Calculated properties

Pca2_1 Hf₀.₅Zr₀.₅O₂ (011) slab in vacuum (8 cation layers), c-axis polarization, alternating hafnium and zirconium planes, NH₃ uptake of 3 per 37 Å² per side
functional: r2SCAN+rVV10
remark: not checked against measurements
mean cation q_Bader (cation layer 1 from the +P face): 2.61 e
mean cation q_Bader (cation layer 2 from the +P face): 2.66 e
mean cation q_Bader (cation layer 3 from the +P face): 2.66 e
mean cation q_Bader (cation layer 4 from the +P face): 2.67 e
mean cation q_Bader (cation layer 5 from the +P face): 2.67 e
mean cation q_Bader (cation layer 6 from the +P face): 2.67 e

a free-standing (211) film of 5 cation layers cut from antipolar orthorhombic (Pbca) ZrO2, indexed on a 10.1 × 5.3 × 5.1 Å cell, bare
functional: r2SCAN+rVV10
remark: not checked against measurements
average net cation charge from Bader analysis in cation layer 1 from the surface, mean of both surfaces: 2.65 e
average net cation charge from Bader analysis in cation layer 2 from the surface, mean of both surfaces: 2.68 e
average net cation charge from Bader analysis in cation layer 3 from the surface, mean of both surfaces: 2.68 e

unsupported 5-cation-layer HfO₂ (110) slab cleaved from the tetragonal P42/nmc phase, indices in the a, b, c = 3.6, 3.6, 5.2 Å setting, adsorbate-free, no symmetry breaking allowed
functional: r2SCAN+rVV10
remark: not checked against measurements; keeps its phase only while its symmetry is held
average net cation charge from Bader analysis in cation layer 1 from the surface, mean of both surfaces: 2.59 e
average net cation charge from Bader analysis in cation layer 2 from the surface, mean of both surfaces: 2.67 e
average net cation charge from Bader analysis in cation layer 3 from the surface, mean of both surfaces: 2.66 e